DFT results

crystal & symmetry & system & theory & remark & result \\
\hline
reaction cyclo[CH(Si)CHCHCHCH]* → (Cp)* + Si* on Co/Si-terminated CoSi2(110) & - & - & rev-vdW-DF2 & - & Si-C bond length in the transition state (breaking bond) 2.54 Å; imaginary frequency of the transition state (magnitude, rigid slab) 131 cm⁻¹; transition-state net Bader charge of the adsorbate -0.33 e; zero-point energy correction to the forward activation energy -0.06 eV \\
gallium vacancy in the vicinity of the interface between a pseudomorphic In0.5Ga0.5As layer and InP(001) & - & 5.2-Å depth into In0.5Ga0.5As relative to interface 1, bonded to 4 As atoms & HSE06 hybrid DFT & one site in one model; the defect moves or rebonds away from this site & net spin moment of the cell at charge +2 1 μB; nearest As–As spacing across the vacancy for q = +2 2.46 Å; Hirshfeld spin population of the most spin-polarized atom, In, charge state +2 0.21 μB \\
F-covered Si(100) at 13.5 F atoms/nm², starting from the clean p(2×2) buckled-dimer surface & - & removal of one surface atom as SiF2(g), cell area 1.18 nm² & r2SCAN+rVV10 & not checked against measurements; a rebuilt layer, which a real surface needn't reach; an upper bound & E_rem, lowest value among the sites found, any ligands sourced from the surface 2.26 eV \\
perovskite CaTiO3 with 1 K for Ca and 1 Nb for Ti in 8 formula units & - & one quasi-random cell, stress-free, space group P1, pseudocubic axes a ≤ b ≤ c & DFT-LDA & not checked against measurements; the perovskite cell's tilts and polarity may come from its cation order; the cell is polar, so this may be a frozen ferroelectric's response; includes local shifts around the defects & ionic dipole moment per unit volume from formal charges 9.1 μC/cm² \\
surface reaction HCOOH(ads) → HCO(ads) + OH(ads) on PF3-covered Ru(0001) (2.9 PF3 per nm²) & - & A = 1.02 nm² & harmonic transition-state theory on r2SCAN+rVV10//rev-vdW-DF2 & the same calculation in rev-vdW-DF2 missed its lab check on clean surfaces' barriers & log10 k_fwd (s⁻¹) at 200 °C 8.5; log10 k_fwd (s⁻¹) at 300 °C 9.1; log10 k_fwd (s⁻¹) at 400 °C 9.6; common logarithm of the rate constant of the back reaction in s⁻¹ per site, at 300 °C and unit coverages 4.4 \\
cubic Y2O3 & Ia-3 & F on O's site, net spin 1 μB at charge 0 and 0 μB at charge -1, in a metastable form at charge -1 & HISS & a lower electronic state was found; such values missed their lab check & relaxation energy in charge state 0, from the equilibrium geometry of charge state -1 0.97 eV; Huang–Rhys factor S for relaxation in charge state 0 from the geometry of charge state -1 23; effective phonon energy at charge 0, 0/-1 configuration coordinate 35 meV; relaxation energy in charge state -1, from the equilibrium geometry of charge state 0 0.79 eV; Huang–Rhys factor S for relaxation in charge state -1 from the geometry of charge state 0 19; effective phonon energy at charge -1, 0/-1 configuration coordinate 33 meV \\
amorphous In-Ga-Zn oxide (In:Ga:Zn = 3:2:1) & - & O atom (of a hydroxyl; neighbours Zn at 1.93 Å (which has 4 O), Zn at 1.94 Å (4 O); H at 0.983 Å; 0.98 Å from the defect) at interstitial H (charge +1; as a hydroxyl; nearest metals Zn at 2.4 Å, Ga at 2.5 Å, Zn at 2.5 Å, In at 2.9 Å and In at 3.1 Å) & r2SCAN with half a core hole & such values missed their lab check; a learned potential made the glass & oxygen K-edge absorption threshold shift ΔE relative to the same atom in the absence of the defect 1.52 eV; O K-edge XAS centroid shift vs. the same atom in the defect-free structure 1.26 eV \\
amorphous HfO2/monolayer MoS2 stack & - & O atom (bonded to 3 Hf at 1.97 to 2.07 Å; 2.5 Å from the defect's centre; 6.5 Å into the amorphous HfO2 from the other interface) at an O vacancy (charge 0; 5.1 Å into the amorphous HfO2 from the interface) in a stack & r2SCAN ΔSCF on HSE06+D3(BJ) geometries & atoms' shifts narrowly missed their lab check; one small model of the interface & O 1s BE shift vs. the same atom without the defect 0.05 eV \\